First-principles data

Crystal, Symmetry, System, Theory, Remark, Result, measured
MgGeO₃ ilmenite, -, uniaxial strain ε = -0.5% along [1-100], optPBE-vdW, -, E_strain 0.249 meV atom⁻¹; tension-positive uniaxial stress -1.395 GPa, -
NiAs-type BaO, #194, at a pressure of 16 GPa, DD-PBE0, -, theoretical energy band gap 4.00 eV, "BaO (rocksalt, Fm-3m) at ambient pressure: band gap = 4.0 eV"
Co₃AlNi₄, #10, -, HSE06, doubtful: it includes the strain energy of another functional's geometry, formation energy -0.17 eV/atom, -
Sr₂TiMoO₆, #225, -, r2SCAN, -, "Poisson's ratio νH in the Hill approximation 0.269; speed of sound (longitudinal, polycrystalline) 7.701 km/s; shear sound speed (polycrystalline) 4.332 km/s; Debye temperature from elastic wave velocities 622.9 K", -